Computed values

compound & symmetry & system & expt. & functional & electron work function [eV] \\
\hline
W$_2$C (ditungsten carbide) & Pbcn & (102) facet & W2C (phase not stated): work function = 4.58 eV (Richardson constant 190 A/cm2K2) & DFT-r2SCAN & 4.83 \\
Zr6Pb2O & P4/mnc & (101) surface & - & DFT-r2SCAN & 4.08 \\